DFT results

crystal  space group  theory  result
TiO2(112) [I4_1/amd]/WO3(001) stack  -  r²SCAN+rVV10 with HSE06 band edges  ΔEv (TiO2 relative to WO3) 0.229 eV; ΔEc (TiO2 relative to WO3) 2.16 eV
SrO(100)/cubic HfO2(110) stack, lattice match 2  -  r²SCAN+rVV10 with HSE06 band edges  ΔEv (SrO relative to HfO2) 0.0151 eV; ΔEc (SrO relative to HfO2) -0.642 eV
R-3m LaCuO2(01-12) on F-43m CdS(100)  -  r²SCAN+rVV10 with HSE06 band edges  ΔEv (LaCuO2 relative to CdS) -0.214 eV; ΔEc (LaCuO2 relative to CdS) 1.49 eV
R-3c LaAlO3(10-14) on P21/c La2Si2O7(011)  -  r²SCAN+rVV10 with HSE06 band edges  ΔEv (LaAlO3 relative to La2Si2O7) -0.175 eV; ΔEc (LaAlO3 relative to La2Si2O7) -1.88 eV
Fm-3m KF(100) on I4/mmm BaO2(001), fit 2  -  r²SCAN+rVV10  W_sep 0.292 J/m2; smallest cross-interface atomic separation 2.65 Å; interfacial dipole -0.795 eV
BiInHf2O8  P2, no. 3  DD-r²SCANH with spin-orbit coupling  theoretical VBM–CBM gap 3.7 eV
Ti4Fe2O  Fd-3m  r2SCAN  theoretical VBM–CBM gap 0.0 eV
In0.3125Ga0.6875As/In0.25Al0.75As0.125P0.875 on In0.25Ga0.75As(001)  -  HSE06 + spin-orbit coupling  ΔEc (In0.25Al0.75As0.125P0.875 relative to In0.3125Ga0.6875As) 0.340 eV; ΔEv (In0.3125Ga0.6875As relative to In0.25Al0.75As0.125P0.875) 0.674 eV; theoretical bandgap of In0.3125Ga0.6875As 0.809 eV; theoretical bandgap of In0.25Al0.75As0.125P0.875 1.82 eV